Simulation summary

reaction TiCpCl3* → TiCl3* + (Cp)* on Si-terminated C54-TiSi2(111) precovered with 7.3 CH3 per nm², 1.36 nm² cell by optB88-vdW//rev-vdW-DF2 (remark: the same calculation in rev-vdW-DF2 missed its lab check on clean surfaces' barriers; the surface itself rearranges; counts from the reactant's rearranged layer; the top may be too high, as its layer is in a higher form than the reactant's; may include a further rebuilding of the surface; only an estimate, as no saddle converged) → E_TS − E(gas-phase reactant) 2.33 eV, transition-state destabilisation relative to the clean surface, both energies referenced to the gas (positive = less stable) 1.99 eV
the reaction AlI3* → AlI2* + I* on Al/Ni-terminated NiAl(110) precovered with 7.5 Cl per nm², 0.94 nm² cell by RPBE//rev-vdW-DF2 (remark: the saddle has no imaginary mode on a rigid slab; any barrier to entering the layer is left out) → E_TS − E(gas-phase reactant) 0.58 eV